Simulation summary

HSE06-D3(BJ)//r²SCAN+rVV10 run on α-cristobalite SiO2(101) with 4.9 single silanols per nm², reaction B-O-H* + GaMe3 → B-O-GaMe2* + CH4 (next cycle's ligand exchange; following O-H* + BCl3 → O-BCl2* + HCl and then O-BCl2* + H2O → O-BCl(OH)* + HCl and then O-BCl(OH)* + H2O → O-B(OH)2* + HCl; the grafted B is bonded to one O of the surface), 1.63 nm² cell finished: slab LUMO energy relative to vacuum after the reaction step (any gaseous product removed) = -1.12 eV